Computed values

Compound; System; Theory; Remark; Result
gas-phase protolysis Ni(CH2CHCH2)Cp + HCl → NiCpCl + CH3CHCH2; -; PBE0-D3(BJ)//ωB97X-D3(BJ); the same calculation in ωB97M-V missed its lab check on activation energies; Δ‡H at 298 K (triplet PES, referenced to separated reactants) 63.3 kJ mol⁻¹
the gas-phase insertion Pt(CH3)2(cod) + SiF2 → Pt(SiF2CH3)(CH3)(cod); cod: 1,5-cyclooctadiene; r2SCAN-D4//ωB97X-D3(BJ); the same calculation in ωB97M-V missed its lab check on activation energies; H(TS) − H(separated reactants) at 298 K on the singlet (S = 0) surface -55.8 kJ mol⁻¹
gas-phase reaction TeH(NEt2) → TeH(NHEt) + C2H4; -; PBE0-D3(BJ); not checked against measurements; "Δ‡H at 298 K (one step) 249.0 kJ mol⁻¹; one-step entropy change on activation at 298 K and 1 bar 5 J/(mol K)"
metathesis reaction MoOCl₄ + Zn(C₂H₅)₂ → MoO(C₂H₅)Cl₃ + Zn(C₂H₅)Cl in the gas phase; -; PBE0-D3(BJ)//ωB97X-D3(BJ) (ωB97X-V for some structures); not checked against measurements; H(TS) − H(separated reactants) at 298 K on the singlet (S = 0) surface -24.9 kJ mol⁻¹
the gas-phase reaction Y(OMe)3 + H2O → Y(OH)(OMe)2 + MeOH; -; r2SCAN-D4//PBE0-D3(BJ); "not checked against measurements; the saddle lies below the separated products; the reactants first form a complex; the barrier from the reactants' complex may be much higher"; Δ‡H (one step, 298 K, from separated reactants) -83.9 kJ mol⁻¹
gas-phase reaction TeH(NiPr2) → Te + HNiPr2; -; PBE0-D3(BJ); "not checked against measurements; the products need a change of spin"; "Δ‡H at 298 K (one step) 127.2 kJ mol⁻¹; one-step entropy change on activation at 298 K and 1 bar -5 J/(mol K)"
the gas-phase ligand exchange MoO2I2 + SiH2Cl2 → MoH(O)2I + SiHCl2I; -; PBE0-D3(BJ)//ωB97X-D3(BJ); not checked against measurements; H(TS) − H(separated reactants) at 298 K on the singlet (S = 0) surface 93.8 kJ mol⁻¹
gas-phase reaction Ru(EtCp)2 + H2 → Ru(EtCp)H + EtCpH; -; PBE0-D3(BJ); "not checked against measurements; the saddle lies below the separated products; oxidative addition wasn't searched"; "Δ‡H (one step, 298 K, from separated reactants) 268.7 kJ mol⁻¹; entropy of the transition state relative to the separated reactants at 298 K and 1 bar, single step -98 J/(mol K)"
gas-phase ligand exchange WH2Cp2 + Al(CH3)2Cl → WHCp2Cl + AlH(CH3)2; -; PBE0-D3(BJ)//ωB97X-D3(BJ); "not checked against measurements; the saddle lies below the separated products"; H(TS) − H(separated reactants) at 298 K on the singlet (S = 0) surface 95.8 kJ mol⁻¹
gas-phase reaction Co(acac)(CO)2 + H2 → CoH(CO)2 + Hacac; acac: acetylacetonato; ωB97M(2)//PBE0-D3(BJ); "not checked against measurements; the saddle lies below the separated products; a ground state's spin is unsure; oxidative addition wasn't searched"; Δ‡H (one step, 298 K, from separated reactants) 98.1 kJ mol⁻¹
gas-phase reaction MoH6 + NH3 → MoH5(NH2) + H2; -; PBE0-D3(BJ); "not checked against measurements; the reactants first form a complex; the barrier from the reactants' complex may be much higher"; "Δ‡H (one step, 298 K, from separated reactants) -29.1 kJ mol⁻¹; entropy of the transition state relative to the separated reactants at 298 K and 1 bar, single step -132 J/(mol K)"
gas-phase reaction Ta(NEt2)5 + NH3 → Ta(NH2)(NEt2)4 + HNEt2; -; r2SCAN-D4//PBE0-D3(BJ); "not checked against measurements; the barrier from the reactants' complex may be much higher"; Δ‡H (one step, 298 K, from separated reactants) 28.8 kJ mol⁻¹
the gas-phase reaction TaCl4(NEtMe) → TaCl4(NHMe) + C2H4; -; PBE0-D3(BJ); not checked against measurements; "Δ‡H at 298 K (one step) 266.4 kJ mol⁻¹; one-step entropy change on activation at 298 K and 1 bar 11 J/(mol K)"
gas-phase reaction Cu(dmap)2 + H2 → CuH(dmap) + Hdmap; dmap: 1-dimethylamino-2-propoxo; ωB97M-V//PBE0-D3(BJ); "not checked against measurements; the saddle lies below the separated products; oxidative addition wasn't searched"; "Δ‡H (one step, 298 K, from separated reactants) 106.7 kJ mol⁻¹; activation Gibbs energy ΔG‡ at 298 K and 1 bar for a single step, with separated reactants as the zero of energy 142 kJ mol⁻¹; activation Gibbs energy ΔG‡ at 500 K and 1 bar for a single step, with separated reactants as the zero of energy 168 kJ mol⁻¹; activation Gibbs energy ΔG‡ at 700 K and 1 bar for a single step, with separated reactants as the zero of energy 193 kJ mol⁻¹"
gas-phase reaction SnEt2 → SnHEt + C2H4; -; r2SCAN-D4//PBE0-D3(BJ); "not checked against measurements; the saddle lies below the separated products"; Δ‡H at 298 K (one step) 66.4 kJ mol⁻¹
metathesis reaction TaI₅ + Al(C₂H₅)₃ → Ta(C₂H₅)I₄ + Al(C₂H₅)₂I in the gas phase; -; PW6B95-D3(BJ)//ωB97X-D3(BJ); "not checked against measurements; the saddle lies below the separated products"; H(TS) − H(separated reactants) at 298 K on the singlet (S = 0) surface -51.1 kJ mol⁻¹
gas-phase reaction MoCl5 + cyclo[CH2SiH2CH2SiH2] → Mo(CH2SiH2CH2SiH2Cl)Cl4; "second reactant: a molecular model of a carbosilane ring of two Si; surface modeled: a low-k organosilicate"; ωB97M-V//ωB97X-D3(BJ) (ωB97X-V for some structures); not checked against measurements; doublet TS enthalpy relative to isolated reactants (T = 298 K) 73.7 kJ mol⁻¹
gas-phase reaction B(NHtBu)3 → B(NH2)(NHtBu)2 + Me2C=CH2; -; PBE0-D3(BJ); not checked against measurements; "Δ‡H at 298 K (one step) 275.5 kJ mol⁻¹; one-step entropy change on activation at 298 K and 1 bar -8 J/(mol K)"
metathesis reaction MoOCl₄ + Si₂H₆ → MoH(O)Cl₃ + SiH₃SiH₂Cl in the gas phase; -; r2SCAN-D4//ωB97X-D3(BJ); "not checked against measurements; part of the path wasn't followed, so the barrier may be higher"; H(TS) − H(separated reactants) at 298 K on the singlet (S = 0) surface 76.2 kJ mol⁻¹
the gas-phase reaction Mo((CH3)3CN)2(N(CH3)2)2 → MoH((CH3)3CN)2(N(CH3)2) + CH3NCH2; -; ωB97M(2)//PBE0-D3(BJ); the same calculation in ωB97M-V missed its lab check on main-group barriers; one-step enthalpy of activation, 298 K 193.5 kJ mol⁻¹
the gas-phase reaction SiH2I2 → SiI2 + H2; -; PBE0-D3(BJ); the same calculation in ωB97M-V missed its lab check; "Δ‡H at 298 K (one step) 250.0 kJ mol⁻¹; one-step entropy change on activation at 298 K and 1 bar 7 J/(mol K)"
gas-phase reaction Bi(NMe2)3 + NH3 → Bi(NH2)(NMe2)2 + HNMe2; -; CCSD(T)//PBE0-D3(BJ); "not checked against measurements; the barrier from the reactants' complex may be much higher"; Δ‡H (one step, 298 K, from separated reactants) 57.1 kJ mol⁻¹
gas-phase reaction Fe(hfac)3 + H2O → Fe(OH)(hfac)2 + Hhfac; hfac: hexafluoroacetylacetonato; ωB97M-V//PBE0-D3(BJ); "not checked against measurements; the saddle lies below the separated products; a ground state's spin is unsure; the barrier from the reactants' complex may be much higher"; "Δ‡H (one step, 298 K, from separated reactants) 68.4 kJ mol⁻¹; activation Gibbs energy ΔG‡ at 298 K and 1 bar for a single step, with separated reactants as the zero of energy 112 kJ mol⁻¹; activation Gibbs energy ΔG‡ at 500 K and 1 bar for a single step, with separated reactants as the zero of energy 142 kJ mol⁻¹; activation Gibbs energy ΔG‡ at 700 K and 1 bar for a single step, with separated reactants as the zero of energy 173 kJ mol⁻¹"
gas-phase reaction MoH2Cp2 + Si(OH)(NH2)3 → MoH2(OSi(NH2)3)Cp + CpH; "second reactant: a molecular model of a silanol on nitride; surface modeled: silicon nitride"; PW6B95-D3(BJ)//ωB97X-D3(BJ); not checked against measurements; H(TS) − H(separated reactants) at 298 K on the singlet (S = 0) surface 160.5 kJ mol⁻¹
gas-phase reaction Ni(CH₂CHCH₂)₂ + N₂H₄ → Ni(CH₂CHCH₂)(NH₂NH) + CH₃CHCH₂; -; PBE0-D3(BJ)//ωB97X-D3(BJ); the same calculation in ωB97M-V missed its lab check on activation energies; H(TS) − H(separated reactants) at 298 K on the singlet (S = 0) surface 53.1 kJ mol⁻¹
gas-phase reaction GeBr4 + H2S → GeBr3(SH) + HBr; -; CCSD(T)//PBE0-D3(BJ); "not checked against measurements; the barrier from the reactants' complex may be much higher"; Δ‡H (one step, 298 K, from separated reactants) 137.3 kJ mol⁻¹
H + SiH₂I₂ → HI + SiH₂I (abstraction, gas phase); -; CCSD(T)//ωB97X-D3(BJ); "the same calculation in ωB97M-V missed its lab check on activation energies; its basis overbinds saddles with such heavy atoms, so the barrier is probably too low"; doublet TS enthalpy relative to isolated reactants (T = 298 K) 16.0 kJ mol⁻¹
gas-phase reaction SiMe3(OEt) → SiHMe3 + MeCHO; -; ωB97M-V//PBE0-D3(BJ); not checked against measurements; "Δ‡H at 298 K (one step) 298.0 kJ mol⁻¹; one-step activation free energy at 298 K and 1 bar 301 kJ mol⁻¹; one-step activation free energy at 500 K and 1 bar 301 kJ mol⁻¹; one-step activation free energy at 700 K and 1 bar 302 kJ mol⁻¹"
gas-phase reaction BH2(OEt) → BH2(OH) + C2H4; -; ωB97M-V//PBE0-D3(BJ); not checked against measurements; "Δ‡H at 298 K (one step) 264.6 kJ mol⁻¹; one-step activation free energy at 298 K and 1 bar 263 kJ mol⁻¹; one-step activation free energy at 500 K and 1 bar 261 kJ mol⁻¹; one-step activation free energy at 700 K and 1 bar 259 kJ mol⁻¹"
gas-phase reaction Al(MeCp)(CH3)2 → AlH(CH3)2 + cyclo[C(CH2)CHCHCHCH]; -; ωB97M-V//PBE0-D3(BJ) in PySCF; "this method missed its lab check on main-group barriers; the saddle lies below the separated products; a bond opens before this saddle, over an unknown barrier"; one-step enthalpy of activation, 298 K 191.2 kJ mol⁻¹
gas-phase reaction GeCl3(OtBu) → GeCl3(OH) + Me2C=CH2; -; r2SCAN-D4//PBE0-D3(BJ); not checked against measurements; Δ‡H at 298 K (one step) 173.3 kJ mol⁻¹
gas-phase reaction Si(OiPr)4 + HF → SiF(OiPr)3 + iPrOH; -; ωB97M(2)//PBE0-D3(BJ); "not checked against measurements; the barrier from the reactants' complex may be much higher"; Δ‡H (one step, 298 K, from separated reactants) 54.9 kJ mol⁻¹